Calculated properties

Calculations on the thallium neodymium selenide TlNdSe2 (space group R-3m, #166) with HSE06 (remark: 4f moments left out) yield a net magnetization of 0.00 μ_B/atom.
With r2SCAN+rVV10, we obtain for the In-Sn-Bi compound InSn2Bi (space group Pmmn, #59) a net magnetization of 0.00 μ_B/atom.
With r2SCAN+rVV10, we obtain for beta-SSn a net magnetization of 0.00 μ_B/atom.
Calculations on the strontium gallium oxide Sr3Ga2O6 (space group P21, #4) with r2SCAN yield a net magnetization of 0.00 μ_B/atom.